First-principles data

## ordered HfSTe₀.₇₅Se₀.₂₅ in Cm, No. 8
rev-vdW-DF2 results
remark: doubtful: it includes the strain energy of another functional's geometry
enthalpy of mixing ΔH_mix from the P21/m end members HfSSe and HfSTe: 3.491 meV/atom